Computed values

compound, symmetry, functional, remark, maximum zone-center phonon frequency (no LO-TO splitting) [cm-1]
trigonal ordered Cd0.5Hg0.5Se0.5Te0.5, P3m1, DFT (PBE), without LO-TO splitting, 149